Simulation summary

1. Ti₂AlN (space group P6₃/mmc), MAX phase, uniaxial tension along [101̄0], all other stress components relaxed: RPBE true tensile stress (at 30% tensile strain) 21.6 GPa, true tensile stress (at 32.5% tensile strain) 21.1 GPa
2. hexagonal La₂O₃ (space group P3̄m1), Zn_La, charge -2, spin 1/2, about Cs symmetry, nucleus: Zn with 3 O at 2.13 to 2.14 Å, part of the defect and with the most spin: PBEsol on HSE06 geometries (remark: this charge is never the stable one; the isotropic part lacks core polarization) isotropic ⁶⁷Zn hyperfine coupling a 838 MHz, axial ⁶⁷Zn hyperfine coupling b (A∥ = a + 2b) 7.46 MHz
3. NiAl (space group Pm-3m), randomly placed Ta atoms on Al sites, 6.1 per 100 lattice sites, or 12% of the Al sites, begun with parallel moments: r²SCAN on PBEsol geometries (remark: this functional tends to overestimate metals' moments) density of states at the Fermi level 0.42 states/(eV atom)
4. alpha-quartz SiO2 (space group P3221), Ge on Si's site next to Mg on Si's site, in its lowest form at each charge: DFT-r2SCAN (remark: its two charges lie on unlike sites or axes; not checked against measurements) transition level above valence band (0/-1) 0.98 eV
5. HfO₂ (polar orthorhombic Pca2₁) doped with Gd on 12.5% of the cation sublattice and charge-balanced by vacancies on 3.12% of O sites, film orientation (111), biaxial strain 0%, alloy model: one Hf₂₈Gd₄O₆₂ SQS, domain state: single, tensor axes: 1 = long axis, 3 = P direction from the fluorite reference: r²SCAN+rVV10 (remark: not checked against measurements) piezoelectric constant d33,f of a clamped film (along its normal) -0.74 pm/V
6. Mg3CdTe4 (space group P-43m), interstitial Na, an ordered alloy, with the pure elements as reservoirs: r²SCAN+rVV10 with HSE06 band edges (remark: a lower state may be missing; not checked against measurements) formation energy with Fermi level in mid gap -0.69 eV, most stable charge with Fermi level in mid gap 1 e
7. gaseous MoOS, name: oxosulfidomolybdenum: binary-encounter-Bethe (BEB) theory on Hartree-Fock orbitals with an ωB97M-V threshold (remark: not checked against measurements) total electron-impact ionization cross section at 10 eV 0.221 Å², total electron-impact ionization cross section at 12 eV 0.727 Å²
8. the reaction RuO4* → RuO3* + O* on Ru(10-15) precovered with 14.8 H per nm², 1.35 nm² cell: RPBE//rev-vdW-DF2 (remark: the layer has a lower arrangement that the search missed; further bonds break past the saddle) energy of the transition state relative to the gas-phase reactant -1.98 eV, energy of the transition state less that on the clean surface, both relative to the gas 2.59 eV
9. amorphous InGaO_x (In/Ga = 1/2), O atom (neighbours Ga at 1.75 Å (which has 3 O), In at 2.15 Å (5 O), In at 2.26 Å (7 O); 2.79 Å from the defect) at an O vacancy (charge +2; the missing O was bonded to 2 Ga; nearest metals Ga at 2.2 Å, Ga at 2.7 Å, Ga at 2.9 Å, In at 3.4 Å and In at 3.5 Å): LAK on r²SCAN geometries (remark: such values missed their lab check; a learned potential made the glass) quadrupole coupling C_Q of ¹⁷O 6.57 MHz, field-gradient asymmetry η 0.55
10. hafnon (HfSiO₄), Zn_Hf, charge -1, spin 1/2, about Cs symmetry, nucleus: O with 1 Si at 1.63 Å and 2 Hf at 2.12 to 2.30 Å, 2.64 Å from the atom with the most spin, mean of 2 alike: r²SCAN on HSE06 geometries (remark: this charge is never the stable one) quadrupole coupling eQVzz/h of ¹⁷O -2.41 MHz, net spin on the atom (in its Voronoi cell) 0.052 electrons
11. amorphous InGaZnO4 (cooled at 3 K/ps), H atom (neighbours In at 1.78 Å (which has 5 O), In at 2.03 Å (4 O); nearest O at 2.54 and 2.55 Å) at an O vacancy with one H 3.6 Å away (charge -1; as H on metal; the missing O was bonded to 2 In and 1 Zn; the metals nearest to the vacant site are Zn at 1.4 Å, Ga at 1.5 Å, In at 2.4 Å, Zn at 2.9 Å and Zn at 3.5 Å): HSE06 on r²SCAN geometries (remark: such values missed their lab check, which had only other elements; a learned potential made the glass; metals trap two of the electrons, and in HSE06 such forms are almost never as stable as charge +1) quadrupole coupling C_Q of ²H 0.053 MHz, field-gradient asymmetry η 0.48
12. near-interface Ga dangling bond (3 × N back bonds) with OH added, SiO₂ on polar Al₀.₂₅Ga₀.₇₅N faces, within Al₀.₂₅Ga₀.₇₅N at 0.6 Å from interface 1, formed by SiO₂ and the metal-polar (0001) surface of Al₀.₂₅Ga₀.₇₅N: DFT-HSE06 (remark: one site in one model; this method missed its lab check) isotropic O-17 hyperfine coupling of the atom with the most spin (charge state +1) -38.5 MHz